First-principles data

When an atomically thin sheet of SiGeC₂ is calculated with PBE (remark: doubtful: the cell and its end members may not have kept one structure), the alloy formation energy referenced to the corresponding SiC and GeC sheets is 5.705 meV per atom.